interstitial Si atom in the vicinity of the SiO2/Si3N4 interface, interface 1, 2.4 Å into a-Si3N4, bonds to 2 N + 1 O + 1 Si (q = +2) and to 2 N + 1 Si (q = -2)
functional: HSE06
remark: one site in one model; includes a wider rearrangement of the stack; the defect moves or rebonds away from this site; this method missed its lab check; includes rebonding
ε_vert(+1→0) − E_VBM(a-Si3N4): 2.82 eV
E_relax after vertical transition (+1 → 0): 1.29 eV
ε_vert(0→+1) − E_VBM(a-Si3N4): 0.48 eV
E_relax after vertical transition (0 → +1): 1.05 eV
mass-weighted distortion ΔQ (+1/0): 5.4 amu^½ Å